Simulation summary

We ran r2SCAN+rVV10 on the band of the C-C stretch of CH bonded to two C and W (mixed with the bend of CH bonded to two C and three W; the lower in wavenumber of 2 such; 2 modes per cell) at the reacting site after the step RuCp2 → Ru(C5H5)* + C5H5* on bare W(110) (1.1 nm² cell) (remark: such values missed their lab check in r2SCAN+rVV10; the product may have lower forms) and found that its intensity-weighted harmonic frequency ΣI_iω_i/ΣI_i is 955 cm-1 and its harmonic wavenumber with deuterium substituted for hydrogen is 907 cm-1.
When the etch step (*Si)SnF3 → *SiF + SnF2(g) (SnF2 leaving; once the site has reacted with 2 F2; Sn in place of the reacting Si atom) on (100) silicon with a 2×1 dimer reconstruction and every dimer atom singly F-terminated (1.18 nm² supercell) is calculated with r2SCAN+rVV10, the zero-point correction to the activation barrier is -0.04 eV.
When dissociative electron attachment to gas-phase SnF₄(PH₃) giving SnF₃(PH₃)⁻ (a weakly bound complex of fragments) + F is calculated with CCSD(T)//ωB97X-D3(BJ) (remark: not checked against measurements), the thermochemical reaction threshold ΔE(0 K) is 0.78 eV.
When the rearranged defect that replaces one Si with C in palladium monosilicide in #62 is calculated with GGA-PBEsol (remark: not checked against measurements), the formation energy relative to that of interstitial C next to a vacancy of Si is -0.90 eV.
When the reaction Br(g) → Br(surface) on initially bare ZrN(100), after adsorbing 9.5 Br per nm² (0.84 nm² cell) is calculated with RPBE//r2SCAN+rVV10 (remark: not checked against measurements), the ΔE_r averaged over coverage from 0 to this value is -2.70 eV.
When an Al atom (bonded to 3 Cl, and to 3 O of the surface) of intact adsorbed AlCl3 on AlN(0001) with OH (θ = 3/4) and H₂O (θ = 1/4) coadsorbed on separate top-layer Al atoms (adsorption density 1.00 nm⁻²) is calculated with r2SCAN ΔSCF on r2SCAN+rVV10 geometries (remark: not checked against measurements; the slab has an unscreened polarization field; the surface is metastable, as it has a lower form; a bond of the surface opens), the Al 2p3/2 chemical shift referenced to the aluminum atom bonded to 3 Cl in the free AlCl₃ molecule is -3.30 eV, the initial-state contribution to the Al 2p3/2 core-level shift relative to Al bonded to 3 Cl in gas-phase AlCl₃ is -2.09 eV and the screening contribution to the Al 2p3/2 binding energy shift with respect to Al bound to 3 Cl atoms in gaseous AlCl₃ is -1.21 eV.
When the reaction ZrCp2* + H* → Zr(Cp)* + CpH* on Al-terminated D023-ZrAl3(110) is calculated with rev-vdW-DF2 (remark: this method missed its lab check; the path may rise further; only an estimate, as no saddle converged), the activation energy relative to the separately adsorbed reactants is 1.30 eV.
When I hopping between interstitial positions in titanium disilicide in #70 (at the highest saddle point of the 3D migration path, I with 4 Si and 5 Ti neighbors and host Si off-site, while at the energy minimum I displaces one Si and sits on its site) is calculated with r²SCAN, the net Bader charge of iodine is -0.76 e and the Bader atomic volume of iodine is 22.7 Å3.
When an O atom (bonded to 2 Ga and 1 Zn at 1.88 to 2.03 Å) in amorphous In-Ga-Zn oxide (In:Ga:Zn = 1:2:1) (defect-free, quenched sample 5) is calculated with r²SCAN (remark: such values missed their lab check; a learned potential made the glass), the ¹⁷O QCC (C_Q) is 3.89 MHz and the asymmetry parameter of the nuclear quadrupole interaction is 0.26.
When a CuInP2S6-type monolayer of CuAlP2Se6 (uniform polarization reversal at fixed lattice, starting with the dipole pointing up, s is the path length over all atoms) is calculated with r2SCAN+rVV10 (remark: not checked against measurements), the E − E_start at s = 0.25 Å is 9.5 meV per 10-atom cell, the E − E_start at s = 0.5 Å is 27.8 meV per 10-atom cell, the E − E_start at s = 0.76 Å is 45.7 meV per 10-atom cell, the E − E_start at s = 1.01 Å is 55.4 meV per 10-atom cell and the E − E_start at s = 1.27 Å is 55.9 meV per 10-atom cell.
When the transition state in the aqueous cleavage of the Si-O bond of Si(CH2CH2CF3)(CH3)2-OSiH3 (a cluster model of a silylated oxide or low-k film) by water (helped by H3PO4) (3 further explicit waters, etchant at 1 mol/L, direct path with no adduct; at this point: Si-O forms, Si-O breaks and 2 H transfers) is calculated with B3LYP-D4/C-PCM, the length of the Si–O bond to the leaving group is 2.257 angstrom, the imag. freq. (abs. value) is 65 cm-1, the length of the forming Si–O bond is 1.904 angstrom and the angle θ between the incipient bond and the bond to the leaving group (LG) is 177 degrees.
When SiH3Cl adsorbed on Si-terminated CoSi2(111) precovered with 2.7 Me-amd per nm² (1.49 nm² cell, Me-amd: N,N'-dimethylacetamidinate) is calculated with r2SCAN+rVV10//rev-vdW-DF2 (remark: the same calculation in rev-vdW-DF2 missed its lab check on clean surfaces; the layer has a lower arrangement that the search missed), the ΔE_ads (negative for stable adsorption) is -0.59 eV.
When polar orthorhombic (Pca21) Hf0.5Zr0.5O2 with Er on 6.25% of the cation sites and compensating vacancies on 1.56% of the O sites ((111) film at 0% biaxial strain, one quasi-random Hf15Zr15Er2O63 cell, uniform polarization reversal with the polar and spacer layers swapping roles) is calculated with GGA-PBEsol (remark: the same calculation in r2SCAN+rVV10 missed its lab check; real films switch at far lower fields), the ideal coercive field from the steepest point of the switching energy profile, forward is 10.6 MV/cm and the E_c (intrinsic, max. path slope, backward) is 8.5 MV/cm.
When a Cl atom (bonded to Mo) of intact adsorbed MoCl5 on (101) face of alpha-cristobalite SiO₂ carrying 4.9 hydroxyls per square nanometre as single silanols (adsorption density 0.61 nm⁻²) is calculated with HSE06 ΔSCF on r2SCAN+rVV10 geometries (remark: its lab check passed, but had no case like this), the Cl 2p3/2 core ionization energy (relative to the vacuum level of the surface with no adsorbate, calibrated using one experimental peak) is 205.26 eV.
When MgCp2 adsorbed on bare monoclinic HfO2(-111) (not dissociated, surface concentration 0.76E14 cm-2) is calculated with ωB97M-V//r2SCAN+rVV10 (remark: not checked against measurements; partly dissociated, with a bond stretched by over 18%), the binding energy to the surface (negative if bound) is -2.67 eV.
We ran HISS on the chlorine-on-oxygen substitutional defect in InGaZnO₄ (amorphous, 270 K/ps cooling) (O site with Ga–O = 1.82 Å and In–O = 2.14, 2.32 Å before defect formation) (remark: a learned potential made the glass; not checked against measurements; one site in one model; includes a lasting rearrangement of the glass) and found that its Fermi level, counted upwards from the conduction band minimum, at which the ion takes two electrons and parts into a neutral O vacancy and a distant ion (charge +1) is 0.12 eV.